Calculations on a neutral Hf interstitial in Cs2Li2HfSe4 (C222) (36-atom cell, from the pure elements) with HSE06 yield an E_form of 2.07 eV.

Calculations on neutral Nb_V in Ga2NbV2 (P4/mbm) (30-atom supercell, referenced to the pure elements) with HSE06 (remark: doubtful: it includes the strain energy of another functional's geometry) yield an E_form of -0.36 eV.

Calculations on neutral v_O (site 2 of 7) in Na2O7S2 (P-1) (44-atom supercell, referenced to the pure elements) with r²SCAN+D3(BJ) yield an E_form of 2.71 eV.

Calculations on a neutral Y interstitial in Y2PdAg (P4/mmm) (32-atom cell, from the pure elements) with PBEsol yield an E_form of 3.48 eV.

Calculations on neutral v_Ag (site 2 of 2) in Ag6BiMg (P-6m2) (24-atom supercell, referenced to the pure elements) with vdW-DF-cx (remark: doubtful: it includes the strain energy of another functional's geometry) yield an E_form of 0.67 eV.

With HSE06, we obtain for neutral In_Ni in InMgNiRh (F-43m) (32-atom supercell, referenced to the pure elements) (remark: doubtful: it includes the strain energy of another functional's geometry) an E_form of 1.65 eV.

With r²SCAN+rVV10, we obtain for neutral v_O (site 2 of 3) in monoclinic CoGeO3 (40-atom supercell, referenced to the pure elements) an E_form of 3.72 eV.

With PET-OMAD-S (machine-learned potential), we obtain for neutral v_Hf in B2C2HfSr (P-3m1) (24-atom supercell, referenced to the pure elements) an E_form of 1.98 eV.

Calculations on a neutral Te-on-Se antisite (site 1 of 2) in Zn6S2Se3Te (P-4m2) (24-atom cell, from the pure elements) with AM05 (remark: doubtful: it includes the strain energy of another functional's geometry) yield an E_form of 0.83 eV.

With PBEsol, we obtain for neutral v_I (site 2 of 2) in I6K2LaRb (R3) (30-atom supercell, referenced to the pure elements) an E_form of 3.48 eV.

Calculations on neutral H_i in AuMnO3 (P2_1/m) (30-atom supercell, referenced to the pure elements) with r²SCAN+rVV10 (remark: not the ground state) yield an E_form of -0.45 eV.

With r²SCAN+SOC, we obtain for neutral v_In (3-fold site) in In3Ir (Cmcm) (24-atom cell, In-rich growth conditions) an E_form of 1.48 eV.